Q: What does HSE06@PBE give for HfSiO4 (#3) (uniaxially strained by -2.25% along [010])?
A: The calculated band gap is 6.33 eV.
When unstrained HfSiO4 (amorphous) is measured, the band gap is 6.0 eV.

Q: What does GGA-PBEsol give for manganese iron silicide (Mn3FeSi4) (#146) (+3% shear deformation between [1-100] and [11-20])?
A: The mean distance to the nearest neighbour is 2.258 Å, the shortest distance from Si to its first shell of neighbours is 2.243 Å and the longest distance from Si to its first shell of neighbours is 2.807 Å.

Q: What does GGA-PBE give for Fe2Pt3Ni3 (Cmmm)?
A: The longest distance from Ni to its first shell of neighbours is 2.795 Å.

Q: What does GW (G0W0 from PBE) give for HfAsI (#156) (-1% (0001) biaxial strain)?
A: The calculated band gap is 1.59 eV.

Task: estimate the PET-OMat-S (machine-learned potential) result for iron thallium selenide (Fe3TlSe3) (#176).
Answer: shear modulus (Hill average) 9.32 GPa, Young's modulus (Hill average) 24.99 GPa, elastic constant C11 32.02 GPa, elastic constant C12 23.55 GPa, elastic constant C13 10.31 GPa and elastic constant C33 94.61 GPa

Task: estimate the WC result for simple cubic Sn (initial space group R-3m) (remark: doubtful: it includes the strain energy of another functional's geometry).
Answer: energy relative to the Pm-3m structure -13.58 meV/atom

Task: estimate the PET-OMat-S (machine-learned potential) result for MnCoNi2 (F-43m).
Answer: energy of formation 0.05 eV/atom

Task: estimate the GGA-PBEsol result for zirconium tantalum carbide (ZrTaC2) (#166) (uniaxially strained by +1.2% along [0001]).
Answer: volume 11.8 Å³/atom